trigonal Al2GaSb3 [P3m1, no. 156] by HSE03 → calculated E_g 1.10 eV